Within LAK, interstitial N in a stack of monoclinic HfO2(010) between Mo(110) electrodes with 5.6 more O per nm² (9.4×10¹³ defects/cm² in monoclinic HfO₂, 10.3 Å from the electrode's outermost atomic layer at interface 2) (remark: one site in one model) is found to have a defect charge q for the Fermi level at that of the electrode of -1 e, a defect-induced gain in Bader electrons of the electrode of -0.39 and a Bader effective charge of the N atom (negative = electrons gained) of -0.98 e.